First-principles data

crystal	system	method	Bader charge on the reacting Ga atom in the transition state [e]	Bader charge on the reacting H atom in the transition state [e]
GaN(10-10) clean surface	reaction N2H4(g) → N2H3* + H* (dissociative adsorption; N2H3 goes to the Ga atom and H to the N atom) at two bonded surface atoms (bare Ga and bare N), 1.32 nm² surface cell	r2SCAN+rVV10	1.66	0.49